Calculated properties

With r2SCAN, we obtain for Hf₂GeN (101̄0) [P6₃/mmc] a surface formation energy of 1.48 J/m2.

Calculations on Hf₂CuSi₄ (0 6 1) [Cmcm] with r2SCAN yield a surface formation energy of 1.69 J/m2.

Calculations on hexagonal tungsten disilicide (101̄1) [P6₂22] with r2SCAN (remark: may be polar) yield a surface formation energy of 2.02 J/m2.

Calculations on magnesium tetraboride (1 0 0) [Pnma] with r2SCAN+rVV10 yield a surface formation energy of 2.11 J/m2.